Calculated properties

Crystal & Symmetry & System & Theory & Remark & Result \\
\hline
Pd$_{4}$AuZn$_{5}$ & P4/mmm & - & r2SCAN+rVV10+SOC & - & calculated bandgap 0.0 eV \\
Ni2AuZn & P4/mmm & neutral Au-on-Zn antisite, 32-atom cell, from the pure elements & GGA-PBEsol & - & formation enthalpy 1.1 eV \\
A15 Ti$_{3}$Au & - & palladium-for-titanium substitution (PdTi), 1 out of 24 & HSE06 & - & density of states within about 0.4 eV of the Fermi energy 0.565 states/eV per atom \\
Sr$_{2}$AuZn$_{3}$ & Fmmm & neutral zinc monovacancy (VZn) (site 1 of 2), 36-atom simulation cell, with respect to the elemental phases & HSE06 & doubtful: it includes the strain energy of another functional's geometry & formation enthalpy 0.6 eV \\
NbCu2 & P6/mmm & - & mBEEF & doubtful: it includes the strain energy of another functional's geometry & E$_{f}$ 0.0 eV per atom \\
MnCoSn$_{4}$(100) surface & I422 & 12.9 Å slab & r²SCAN & - & density of states within about 0.2 eV of the Fermi energy 0.538 states/eV per atom; spin polarisation of the electronic states near the Fermi level -25.57 %; largest atomic spin magnetic moment 4.029 μ_B \\
RaBiO$_{2}$I & Cmcm & selenium-for-iodine substitution (SeI), 1 out of 8 & GGA-PBEsol & - & total spin magnetic moment of the cell 1 μ_B \\
Cs2KNiF6 & Fm-3m & (110) surface, 12.5 Å film & GGA-PBEsol & doubtful: so small a gap may close between the k-points & calculated bandgap 0.0 eV \\